F-doped amorphous In-Ga-O (one F_O, In:Ga = 2:1), on a host O site, original nearest neighbours Ga (1.92 Å), Ga (1.93 Å), In (2.12 Å) and In (2.17 Å) | r2SCAN (remark: a learned potential made the glass; not checked against measurements; one site in one model) | Fermi level, counted upwards from the conduction band minimum, at which the ion takes two electrons and parts into a neutral O vacancy and a distant ion (charge +1) 1.03 eV
F-doped amorphous In-Ga-O (one F_O, In:Ga = 1:1), site: O, original bonds: O–Ga 1.84 Å, O–Ga 1.84 Å, O–In 2.18 Å | r2SCAN (remark: a learned potential made the glass; not checked against measurements; one site in one model; includes a lasting rearrangement of the glass) | Fermi level, counted upwards from the conduction band minimum, at which the ion takes two electrons and parts into a neutral O vacancy and a distant ion (charge +1) 0.69 eV